compound, space group, system, theory, remark, defect pairing energy (negative when pairing is favourable) [eV]
CoNi6Ge, P-6m2, middle dopant pair, PET-OMat-S (machine-learned potential), -, 0.011
MnMo5Ru2C4N4, P3m1, close pair, SCAN+rVV10, doubtful: it includes the strain energy of another functional's geometry, -0.590